Simulation summary

Cu3Ir3V2 (No. 187), fixed V2Ru3Ir3 cell; r²SCAN; ρ(300 K) 45.9 uOhm cm
Sr3OS2 (P-3m1); PBEsol; orientationally averaged effective hole mass (harmonic average) 0.566 m_e; modulus of rigidity (Hill average) 34.63 GPa; VRH-averaged elastic modulus E 87.42 GPa; c11 97.91 GPa; c12 44.97 GPa